Within SCAN+rVV10, Ta substituting for V in VW2Si6 (I4/mmm) (1 in 4) (remark: doubtful: it includes the strain energy of another functional's geometry) is found to have a substitution energy of 0.25 eV. The N_{O} defect (site 2 of 3) in tellurium dioxide (TeO2) (#46) (sublattice concentration 1/32) was studied in MACE-MPA-0 (machine-learned potential), where its substitution energy equals 4.35 eV. The Se_{Sb} defect (next to 1 Al and 3 In) in Al5InP4Sb2 (#156) (sublattice concentration 1/6) was studied in MS-B86bl (remark: doubtful: it includes the strain energy of another functional's geometry), where its substitution energy equals -0.74 eV. Within PET-OMat-S (machine-learned potential), Mn substituting for Al in Nb2AlC MAX phase (P63/mmc) (1 in 8) is found to have a substitution energy of 1.43 eV. The As_{Te} defect in magnesium telluride (MgTe) (#166) (sublattice concentration 1/14) was studied in r2SCAN+D4 (remark: doubtful: it includes the strain energy of another functional's geometry), where its substitution energy equals 1.93 eV. The Ir_{Co} defect in cobalt(III) chloride (CoCl3) (#12) (sublattice concentration 1/8) was studied in MACE-MPA-0 (machine-learned potential) (remark: doubtful: it includes the strain energy of another functional's geometry), where its substitution energy equals 0.22 eV. The Li_{Mg} defect in BiMg2Pd (#123) (sublattice concentration 1/16) was studied in hybrid DFT (HSE06), where its substitution energy equals -0.06 eV. The Ge_{In} defect in InLaMgZn2 (#119) (sublattice concentration 1/5) was studied in MACE-MPA-0 (machine-learned potential), where its substitution energy equals -0.06 eV. The Sn_{As} defect (4-fold site) in As3MgRh4Sr2 (#21) (sublattice concentration 1/9) was studied in SOGGA (remark: doubtful: it includes the strain energy of another functional's geometry), where its substitution energy equals -0.06 eV. Within hybrid DFT (HSE06), the Na_{Li} defect in ordered K0.5Li0.5CuBr2 (#23) (sublattice concentration 1/4) (remark: doubtful: it includes the strain energy of another functional's geometry) is found to have a substitution energy of 0.16 eV. Within PET-OMat-S (machine-learned potential), the Ni_{Al} defect (next to 8 Al and 4 Mn) in Al8Mn5 (#160) (sublattice concentration 1/16) is found to have a substitution energy of -0.48 eV. Within rVV10, the Ge_{Te} defect in 1T-titanium ditelluride (sublattice concentration 1/18) is found to have a substitution energy of 1.74 eV.